Calculated properties

compound	symmetry	functional	mean distance from the W site to its 12 nearest neighbours [Å]
TaW2CuAl7	Cm	PBEsol	2.760
TaWAl6	C2/m, monoclinic	PBEsol	2.777